In2La3 (Immm) by HSE06 -> lowest optical phonon at the zone centre (negative if imaginary) 10.20 cm⁻¹
Al3NiTi2 (P3m1), using the Ti2AgAl3 cell parameters by PBEsol -> lowest optical phonon at the zone centre (negative if imaginary) 44.69 cm⁻¹
VNa2KO4 (I-42m), pressure: 7.5 GPa by LDA+U -> lowest optical phonon at the zone centre (negative if imaginary) 148.3 cm⁻¹
Sr2AgZn (Amm2) by PET-OMAD-S (machine-learned potential) -> lowest optical phonon at the zone centre (negative if imaginary) 85.49 cm⁻¹